Computed values

PBEsol run on Fe2PtPd [I4/mmm, tetragonal] finished: theoretical band gap = 0.00 eV